Simulation summary

[GW (G0W0@r²SCAN)] NaIBr3 in No. 2: calculated direct band gap = 3.362 eV
[BEEF-vdW] TiTa5Al2C4 in No. 164: N(E) within ~0.4 eV of E_F = 0.248 states/eV per atom
[mBEEF] LiTi3O6 in R3, neutral Ti vacancy (site 3 of 3), 40-atom cell, from the pure elements (remark: doubtful: it includes the strain energy of another functional's geometry): E_form = 2.57 eV
[DFT-LDA] CdSn3Se4 (10-10) in No. 166, thickness t = 4.8 Å (remark: doubtful: it includes the strain energy of another functional's geometry): specific surface energy = 0.38 J m-2
[SevenNet-l3i5 (machine-learned potential)] SrMgTiPt2 in No. 119: lowest optical-branch frequency at the BZ center (negative for an imaginary mode) = 66.51 cm⁻¹
[DFT (PBEsol)] ordered ZrPdAgIn0.5Al0.5 in No. 115, neutral silver vacancy, 32-atom simulation cell, with respect to the elemental phases: E_form = 0.35 eV
[DFT (PBEsol)] TiPt2Zn2 (100) in No. 12, thickness t = 9.2 Å: N(E) within ~0.2 eV of E_F = 0.719 states/eV per atom
[DFT (r2SCAN)] RbLiSnCl6 in P312, (11-20) surface, 6.5 Å film: conduction band minimum below the vacuum level = 4.30 eV
[DFT (PBEsol)] MgZr2Sn (100) in No. 139, thickness t = 6.5 Å: specific surface energy = 1.45 J m-2
[DFT (r2SCAN)] SbVO4 in No. 14 (remark: not the ground state): cell volume per atom = 11.0 Å³ per atom
[r²SCAN+rVV10] FePt2Ni2 in R3m, (11-20) surface, 5.3 Å film: calculated energy band gap = 0.00 eV
[HSEsol] BaSeS in No. 63, sheet, thickness of 3 layers: calculated direct band gap = 2.029 eV